Calculated properties

r2SCAN+rVV10 predicts that HfSeS in C2/m (remark: doubtful: it includes the strain energy of another functional's geometry) has an E_mix (ref. HfS2 and HfSe2, both P-3m1) of 0.283 meV per atom.